| formula | space group | case | theory | remark | relaxed work of separation (both faces together, in the 1×1 cell) [J/m²] | rigid work of separation (both faces together, unrelaxed) [J/m²] | peak traction (in rigid separation, estimated at r2SCAN's peak opening) [GPa] |
|---|---|---|---|---|---|---|---|
| Ru | P6₃/mmc | cleavage on the (11-22) plane, cut between atomic planes 1.14 Å apart | r²SCAN+rVV10 on r²SCAN geometries | not checked against measurements | 7.65 | 8.00 | 46.5 |